Computed values

| Crystal | Space group | Case | Method | Result |
|---|---|---|---|---|
| Bi4Te3Se3 | R3m | temperature: 600, bands: hse06 | Boltzmann transport at a constant relaxation time (r2SCAN's bands fitted to HSE06's, with spin-orbit coupling) | Seebeck coefficient without doping at 600 K 142 μV/K |
| Ti2TaC | C2/m | - | the bands' velocities (r2SCAN, with PBEsol's spin-orbit correction) | plasma energy in r2SCAN, with any correction for spin-orbit coupling 3.68 eV |
| Ag2SiP2 | I-42d | - | G0W0 from r2SCAN, with spin-orbit coupling where it matters, averaged at 300 K, over all directions | mean electron mass by G0W0 0.196 mₑ |
| L21 Co2CrGa | - | j: 0.88, double counting: fixed, bands: r2scan, kelvin: 600 | r2SCAN+DMFT at 600 K with J = 0.88 eV and a fixed double counting, paramagnetic, with an assumed rate for phonons | paramagnet's resistivity at 600 K by DMFT 176 μΩ cm; paramagnet's Seebeck coefficient at 600 K by DMFT -19 μV/K |